DFT results

CI3F3Si in C2/m, under an applied pressure of 3 GPa | DD-RSH-CAM | computed band gap E_g: 4.81 eV